Calculated properties

With DFT (r2SCAN), we obtain for Y3PtAu2In3(10-10) (P-62m) (d_slab = 13.3 Å) (remark: doubtful) a D(E) averaged from about 0.2 eV below to about 0.2 eV above E_F of 0.660 states/eV per atom.
Calculations on ordered CoGe0.2Si0.8 (P4/m) with hybrid DFT (HSE06) yield a D(E) averaged from about 0.2 eV below to about 0.2 eV above E_F of 0.323 states/eV per atom.
Calculations on Sc5Ru4Au (P4/mmm) with HSE12 yield a D(E) averaged from about 0.2 eV below to about 0.2 eV above E_F of 0.367 states/eV per atom.
Calculations on Ti2NbC(110) (C2/m) (d_slab = 10.3 Å) with DFT-PBEsol yield a D(E) averaged from about 0.2 eV below to about 0.2 eV above E_F of 0.946 states/eV per atom.